DFT results

Crystal; Symmetry; Case; Functional; Result
orthorhombic intermetallic Cr3Ir13; #38; -; DFT-HSE06; "electronic DOS in a window of about ±0.4 eV centered on the Fermi energy 0.638 states/eV per atom; spin polarization near the Fermi level 17.61 %; maximum spin magnetic moment on a single atom 3.085 μ_B"
tetragonal CdAgPS4; #82; on the lattice of NaCdPS4; DFT-r2SCAN; conduction-band effective mass 0.25 m₀